Computed values

With GGA-PBEsol, we obtain for the band of the bend of CH bonded to two C and O (mixed with the umbrella of CH3 bonded to C; 6 modes per cell) at the reacting site after the step O-H* + Hf(OiPr)4 → O-Hf(OiPr)3* + iPrOH on (101)-oriented alpha-cristobalite SiO₂ with 4.9 Q3 Si-OH surface sites per nm² (1.6 nm² per periodic cell) (remark: not checked against measurements; another conformer than in r2SCAN+rVV10; the product may have lower forms) an infrared intensity (per cell, field normal to the surface) of 6.3 km/mol.